Calculated properties

SevenNet-0 (machine-learned potential) gives a neutral N interstitial in Pt (Fm-3m) (27-atom cell, from the pure elements) a formation enthalpy of 1.9 eV.